Calculated properties

Calculations on the (110) face of SrCaAuN (space group Cmcm) (10.8 Å slab) with HISS yield an E_vac − E_VBM of 2.69 eV.
With r2SCAN meta-GGA, we obtain for the (001) face of GdP₅ (space group P2₁/m) (15.5 Å slab) an E_vac − E_VBM of 4.87 eV.
Calculations on CuGa₃As₂Te₂ (space group P4̄m2) with DFT (PBEsol) yield a volume of 24.7 Å^3/atom.
Calculations on a neutral As vacancy (next to 3 Sc and 3 Y) in Y5Sc3As8 (space group R-3m) (32-atom cell, from the pure elements) with r2SCAN meta-GGA yield a formation energy of 3.60 eV.
With HSE06 hybrid DFT, we obtain for a (100) film of ScMnSi (about 8 Å thick (on the ordered crystal's own axes), with Fe for the outermost Mn) a density of electronic states g(E) within roughly 0.2 eV on either side of the Fermi level of 0.360 states/eV per atom, a spin polarisation near the Fermi level of -39.15 % and a max. atomic spin moment m_s of 3.264 Bohr magnetons.
With HSE06 hybrid DFT, we obtain for a neutral Li interstitial in MnB2TiO6 (space group R-3) (40-atom cell, from the pure elements) (remark: doubtful: it includes the strain energy of another functional's geometry) a formation energy of 0.53 eV.
With vdW-DF2, we obtain for TaSnS₃Se (space group P3m1) a density of electronic states g(E) within roughly 0.4 eV on either side of the Fermi level of 0.407 states/eV per atom.
Calculations on Mn6BSiGe (space group P-6) with MACE-MPA-0 (machine-learned potential) yield a formation energy of -0.29 eV per atom.